CuAu-ordered GaP$_{0.5}$As$_{0.5}$ (P-4m2, tetragonal) (+1.6% equibiaxial strain in (001)) was studied in DFT (PBE), where its effective mass of electrons equals 0.04 m_e.
ordered In$_{0.25}$Ga$_{0.75}$Se$_{0.75}$S$_{0.25}$ (P3m1, trigonal) (under an applied pressure of 1.5 GPa) was studied in GLLB-SC, where its effective mass of electrons equals 0.17 m_e.
Within DFT (PBEsol), ordered In$_{0.25}$Ga$_{0.75}$P (R3m, rhombohedral) (+3% equibiaxial strain in (0001)) is found to have an effective mass of electrons of 0.13 m_e.
ordered Al$_{0.125}$In$_{0.125}$Ga$_{0.75}$As (I-42m, tetragonal) (+1% axial strain in the [100] direction) was studied in DFT-LDA, where its effective mass of electrons equals 0.03 m_e.
Within rev-vdW-DF2, SnO (Cmc2$_{1}$, orthorhombic) (under an applied pressure of 6 GPa) is found to have an effective mass of electrons of 0.22 m_e.
ZrGeSi$_{2}$O$_{8}$ (C2/m, monoclinic) (+2.4% (001) biaxial strain, out-of-plane dimension fixed) was studied in r2SCAN meta-GGA (remark: doubtful), where its effective mass of electrons equals 0.60 m_e.
Within r2SCAN meta-GGA, Sc$_{3}$YAl$_{2}$N$_{6}$ (C2/m, monoclinic) is found to have an effective mass of electrons of 0.29 m_e.
YAlN$_{2}$ (P3m1, trigonal) was studied in DFT (PBE), where its effective mass of electrons equals 0.31 m_e.
SrPbTi$_{2}$O$_{6}$ (P4/mmm, tetragonal) (-2.4% equibiaxial strain in (001)) was studied in DFT (PBE) (remark: doubtful), where its effective mass of electrons equals 0.63 m_e.
Within DFT (PBEsol), a 2D form of NaNbCl$_{6}$ is found to have an effective mass of electrons of 1.82 m_e.
K$_{4}$SnO$_{4}$ (P-43m, cubic) was studied in DFT (PBEsol), where its effective mass of electrons equals 0.45 m_e.
Within revPBE, ScB$_{2}$N$_{3}$ (Amm2, orthorhombic) is found to have an effective mass of electrons of 1.01 m_e.